Q: What does transition-state theory on r2SCAN+rVV10 give for MoCl5 adsorbed on a full inhibitor layer of butanethiol (bound by BuSH → C4H9S* + ½ H2; 6.1 per nm²), less one molecule per cell, on bare Cu(111) (1.48 nm² cell, gas at 10 Pa) (remark: not checked against measurements; each molecule is taken to wait as the bound ion; it binds more strongly between the inhibitors; the adsorbed precursor is ionized, so this holds only at about one per cell; with estimated vibrations)?
A: The log₁₀ of the equilibrium fractional surface coverage of the undissociated molecule at 400 °C, reactions excluded is -0.8.

Q: What does transition-state theory on HSE06-D3(BJ)//r2SCAN+rVV10 give for Mo(CO)6 adsorbed on Cl-passivated Si(100)-2×1 with each dimer atom bonded to one Cl (1.18 nm² supercell, gas pressure 10 Pa) (remark: not checked against measurements)?
A: The log₁₀ of the equilibrium fractional surface coverage of the undissociated molecule at 250 °C, reactions excluded is -9.6.

Q: What does transition-state theory on r2SCAN+rVV10 give for (1,3-cyclohexadiene)(p-cymene)ruthenium adsorbed on a full inhibitor layer of (dimethylamino)trimethylsilane (bound by SiMe3(NMe2) → SiC5H14N* + ½ H2; 1.9 per nm²), less one molecule per cell, on bare Ru(0001) (1.57 nm² cell, gas at 10 Pa) (remark: not checked against measurements; with estimated vibrations)?
A: The log₁₀ of the equilibrium fractional surface coverage of the undissociated molecule at 250 °C, reactions excluded is 0.0.

Task: estimate the transition-state theory on r2SCAN+rVV10 result for Mo(C6H6)2 adsorbed on a full inhibitor layer of acetylacetone (enol) (bound by Hacac → C5H7O2* + ½ H2; 3.4 per nm²) on clean TiN (100) facet (1.78 nm² supercell, gas pressure 10 Pa) (remark: not checked against measurements; a structure isn't fully relaxed; its electronic state is in doubt; with estimated vibrations).
Answer: log₁₀ of the equilibrium fractional surface coverage of the undissociated molecule at 250 °C, reactions excluded -7.6

Q: What does transition-state theory on optB88-vdW//r2SCAN+rVV10 give for butylamine adsorbed on a-HfO2 slab with 6.7 surface OH per nm² (1.19 nm² supercell, gas pressure 10 Pa) (remark: not checked against measurements; one patch of a glass that a learned potential made)?
A: The log₁₀ of the equilibrium fractional surface coverage of the undissociated molecule at 250 °C, reactions excluded is -0.6.

Q: What does transition-state theory on HSE06-D3(BJ)//r2SCAN+rVV10 give for dimethylbis(methylcyclopentadienyl)hafnium adsorbed on amorphous Si3N4 surface with 4.3 NH2 nm⁻² and 4.3 NH nm⁻² (2.33 nm² supercell, gas pressure 10 Pa) (remark: not checked against measurements; one patch of a glass that a learned potential made; the slab has a lower form)?
A: The log₁₀ of the equilibrium fractional surface coverage of the undissociated molecule at 250 °C, reactions excluded is -5.2.

Q: What does transition-state theory on rev-vdW-DF2//r2SCAN+rVV10 give for HfCl4 adsorbed on a full inhibitor layer of diethyl sulfide (bound by Et2S → C2H5S* + C2H5*; 2.7 per nm²) on clean (110) facet of W (1.48 nm² supercell, gas pressure 10 Pa) (remark: not checked against measurements; with estimated vibrations)?
A: The log₁₀ of the equilibrium fractional surface coverage of the undissociated molecule at 250 °C, reactions excluded is -9.2.

Task: estimate the transition-state theory on optB88-vdW//r2SCAN+rVV10 result for MoO2Cl2 adsorbed on a full inhibitor layer of 2,2,6,6-tetramethyl-3,5-heptanedione (enol) (bound by Hthd + OH* → C11H19O2* + H2O; 1.8 per nm²), less one molecule per cell, on a-Al2O3 slab with 7.2 surface OH per nm² (1.11 nm² supercell, gas pressure 10 Pa) (remark: not checked against measurements; one patch of a glass that a learned potential made; the slab has a lower form; with estimated vibrations).
Answer: log₁₀ of the equilibrium fractional surface coverage of the undissociated molecule at 400 °C, reactions excluded -0.8